{"formula": "Lu-doped wurtzite Ga0.75Sc0.25N with Lu on 4.17% of cation sites", "case": "stress-free, one quasi-random Ga34Sc12Lu2N48 cell", "xc": "r²SCAN", "remark": "not checked against measurements", "static permittivity perpendicular to c (at fixed strain)": 10.59, "static permittivity along c (at fixed strain)": 12.89}
{"formula": "wurtzite GaN with 16.7% Ca and 16.7% Ti on the cation sublattice", "case": "(0001) film at +2% biaxial strain, one quasi-random Ga32Ca8Ti8N48 cell", "xc": "r²SCAN+rVV10", "remark": "not checked against measurements", "static permittivity perpendicular to c (at fixed strain)": 12.35, "static permittivity along c (at fixed strain)": 14.31}
{"formula": "Mg/O co-substituted wurtzite GaN (8.33% of cation sites Mg, 8.33% of anion sites O)", "case": "stress-free, one quasi-random Ga44Mg4N44O4 cell", "xc": "r²SCAN", "remark": "not checked against measurements", "static permittivity perpendicular to c (at fixed strain)": 9.44, "static permittivity along c (at fixed strain)": 10.64}
{"formula": "w-Zn0.67Mg0.33O with 2.08% Hf and 2.08% compensating vacancies on the cation sublattice", "case": "stress-free, one quasi-random Zn30Mg16HfO48 cell", "xc": "r²SCAN", "remark": "not checked against measurements", "static permittivity perpendicular to c (at fixed strain)": 7.42, "static permittivity along c (at fixed strain)": 9.62}
{"formula": "wurtzite AlN with Mg on 16.7% of the cation sites and Hf on 16.7% of the cation sites", "case": "stress-free, one quasi-random Al32Mg8Hf8N48 cell", "xc": "GGA-PBEsol", "static permittivity perpendicular to c (at fixed strain)": 9.48, "static permittivity along c (at fixed strain)": 12.79}
{"formula": "Y-doped wurtzite Al0.75Sc0.25N with Y on 12.5% of cation sites", "case": "stress-free, one quasi-random Al30Sc12Y6N48 cell", "xc": "r²SCAN", "static permittivity perpendicular to c (at fixed strain)": 10.05, "static permittivity along c (at fixed strain)": 14.22}
{"formula": "wurtzite GaN with 4.17% Ca and 4.17% Hf on the cation sublattice", "case": "stress-free, one quasi-random Ga44Ca2Hf2N48 cell", "xc": "r²SCAN+rVV10", "remark": "not checked against measurements", "static permittivity perpendicular to c (at fixed strain)": 9.86, "static permittivity along c (at fixed strain)": 11.22}
{"formula": "wurtzite AlN with 4.17% Be and 4.17% Ge on the cation sublattice", "case": "stress-free, one quasi-random Al44Be2Ge2N48 cell", "xc": "r²SCAN", "static permittivity perpendicular to c (at fixed strain)": 8.00, "static permittivity along c (at fixed strain)": 9.39}
{"formula": "wurtzite AlN with 16.7% Mg and 8.33% Ta on the cation sublattice", "case": "(0001) film at +1% biaxial strain, one quasi-random Al36Mg8Ta4N48 cell", "xc": "LDA", "remark": "not checked against measurements", "static permittivity perpendicular to c (at fixed strain)": 9.01, "static permittivity along c (at fixed strain)": 11.32}
{"formula": "wurtzite GaN with Zn on 4.17% of the cation sites and Ti on 4.17% of the cation sites", "case": "stress-free, one quasi-random Ga44Zn2Ti2N48 cell", "xc": "r²SCAN", "remark": "not checked against measurements", "static permittivity perpendicular to c (at fixed strain)": 10.02, "static permittivity along c (at fixed strain)": 11.26}
{"formula": "wurtzite AlN with Ca on 18.8% of the cation sites and compensating vacancies on 6.25% of the N sites", "case": "stress-free, one quasi-random Al39Ca9N45 cell", "xc": "r²SCAN+rVV10", "static permittivity perpendicular to c (at fixed strain)": 9.36, "static permittivity along c (at fixed strain)": 14.13}
{"formula": "wz-Al0.75Sc0.25N alloyed with P at an anion fraction of 2.08%", "case": "stress-free, one quasi-random Al36Sc12PN47 cell", "xc": "r²SCAN", "static permittivity perpendicular to c (at fixed strain)": 9.26, "static permittivity along c (at fixed strain)": 12.43}
{"formula": "vacancy-compensated Mg-doped wurtzite Al0.67Sc0.33N (Mg on 18.8% of cation sites, vacancies on 6.25% of N sites)", "case": "stress-free, one quasi-random Al23Sc16Mg9N45 cell", "xc": "r²SCAN+rVV10", "static permittivity perpendicular to c (at fixed strain)": 9.38, "static permittivity along c (at fixed strain)": 14.98}
{"formula": "wurtzite GaN with In on 16.7% of the cation sites", "case": "(0001) film at -3% biaxial strain, one quasi-random Ga40In8N48 cell", "xc": "r²SCAN", "remark": "not checked against measurements", "static permittivity perpendicular to c (at fixed strain)": 9.42, "static permittivity along c (at fixed strain)": 10.91}
{"formula": "In-doped wurtzite GaN with In on 8.33% of cation sites", "case": "(0001) film at -3% biaxial strain, one quasi-random Ga44In4N48 cell", "xc": "r²SCAN+rVV10", "remark": "not checked against measurements", "static permittivity perpendicular to c (at fixed strain)": 9.11, "static permittivity along c (at fixed strain)": 10.49}
{"formula": "wurtzite AlN with Zn on 16.7% of the cation sites and Si on 16.7% of the cation sites", "case": "stress-free, one quasi-random Al32Zn8Si8N48 cell", "xc": "r²SCAN", "static permittivity perpendicular to c (at fixed strain)": 8.56, "static permittivity along c (at fixed strain)": 9.73}
{"formula": "w-Al0.67Sc0.33N with 12.5% Hf and 4.17% compensating vacancies on the cation sublattice", "case": "stress-free, one quasi-random Al24Sc16Hf6N48 cell", "xc": "r²SCAN+rVV10", "static permittivity perpendicular to c (at fixed strain)": 10.16, "static permittivity along c (at fixed strain)": 19.16}
{"formula": "wurtzite AlN with 12.5% Mg and 12.5% Sn on the cation sublattice", "case": "stress-free, one quasi-random Al36Mg6Sn6N48 cell", "xc": "HSE", "static permittivity perpendicular to c (at fixed strain)": 8.37, "static permittivity along c (at fixed strain)": 10.02}
{"formula": "wurtzite AlN with 16.7% Ga and 16.7% La on the cation sublattice", "case": "stress-free, one quasi-random Al32Ga8La8N48 cell", "xc": "LDA", "static permittivity perpendicular to c (at fixed strain)": 12.40, "static permittivity along c (at fixed strain)": 14.24}
{"formula": "wurtzite ZnO with Li on 8.33% of the cation sites and Ga on 8.33% of the cation sites", "case": "stress-free, one quasi-random Zn40Li4Ga4O48 cell", "xc": "r²SCAN+rVV10", "remark": "not checked against measurements", "static permittivity perpendicular to c (at fixed strain)": 8.79, "static permittivity along c (at fixed strain)": 9.79}
{"formula": "wurtzite AlN with 16.7% Mg and 8.33% V on the cation sublattice", "case": "stress-free, one quasi-random Al36Mg8V4N48 cell", "xc": "r²SCAN+rVV10", "static permittivity perpendicular to c (at fixed strain)": 9.21, "static permittivity along c (at fixed strain)": 10.94}
{"formula": "wurtzite GaN with 8.33% Ca and 8.33% Ti on the cation sublattice", "case": "(0001) film at +2% biaxial strain, one quasi-random Ga40Ca4Ti4N48 cell", "xc": "r²SCAN+rVV10", "remark": "not checked against measurements", "static permittivity perpendicular to c (at fixed strain)": 11.36, "static permittivity along c (at fixed strain)": 13.31}
{"formula": "Sr-doped wurtzite ZnO with Sr on 8.33% of cation sites", "case": "stress-free, one quasi-random Zn44Sr4O48 cell", "xc": "r²SCAN", "remark": "not checked against measurements", "static permittivity perpendicular to c (at fixed strain)": 8.96, "static permittivity along c (at fixed strain)": 9.94}
{"formula": "wurtzite AlN with Li on 8.33% of the cation sites and Si on 16.7% of the cation sites", "case": "stress-free, one quasi-random Al36Si8Li4N48 cell", "xc": "LDA", "static permittivity perpendicular to c (at fixed strain)": 8.47, "static permittivity along c (at fixed strain)": 9.57}
{"formula": "wurtzite GaN with Gd on 33.3% of the cation sites", "case": "(0001) film at -1% biaxial strain, one quasi-random Ga32Gd16N48 cell", "xc": "r²SCAN+rVV10", "remark": "not checked against measurements", "static permittivity perpendicular to c (at fixed strain)": 11.90, "static permittivity along c (at fixed strain)": 14.30}
{"formula": "AlN (wurtzite)", "case": "(0001) film at +1% biaxial strain", "xc": "r²SCAN+rVV10", "remark": "not checked against measurements", "static permittivity perpendicular to c (at fixed strain)": 7.92, "static permittivity along c (at fixed strain)": 9.34}
{"formula": "Lu-doped wurtzite AlN with Lu on 8.33% of cation sites", "case": "(0001) film at 0% biaxial strain, one quasi-random Al44Lu4N48 cell", "xc": "r²SCAN", "remark": "not checked against measurements", "static permittivity perpendicular to c (at fixed strain)": 8.20, "static permittivity along c (at fixed strain)": 9.95}
{"formula": "wurtzite Zn0.67Mg0.33O with In on 8.33% of the cation sites and compensating vacancies on 4.17% of the cation sites", "case": "stress-free, one quasi-random Zn26Mg16In4O48 cell", "xc": "LDA", "remark": "not checked against measurements", "static permittivity perpendicular to c (at fixed strain)": 7.75, "static permittivity along c (at fixed strain)": 11.67}
{"formula": "Y-doped wurtzite GaN with Y on 50% of cation sites", "case": "stress-free, one quasi-random Ga24Y24N48 cell", "xc": "HSE", "remark": "not checked against measurements", "static permittivity perpendicular to c (at fixed strain)": 12.57, "static permittivity along c (at fixed strain)": 17.44}
{"formula": "wurtzite GaN with 16.7% Mg and 16.7% Ti on the cation sublattice", "case": "(0001) film at 0% biaxial strain, one quasi-random Ga32Mg8Ti8N48 cell", "xc": "r²SCAN+rVV10", "remark": "not checked against measurements", "static permittivity perpendicular to c (at fixed strain)": 10.77, "static permittivity along c (at fixed strain)": 12.48}
{"formula": "wurtzite AlN with B on 4.17% of the cation sites and Lu on 4.17% of the cation sites", "case": "stress-free, one quasi-random Al44B2Lu2N48 cell", "xc": "HSE", "static permittivity perpendicular to c (at fixed strain)": 8.23, "static permittivity along c (at fixed strain)": 9.55}
{"formula": "wurtzite AlN with 12.5% B and 12.5% Gd on the cation sublattice", "case": "stress-free, one quasi-random Al36B6Gd6N48 cell", "xc": "LDA", "static permittivity perpendicular to c (at fixed strain)": 10.49, "static permittivity along c (at fixed strain)": 11.98}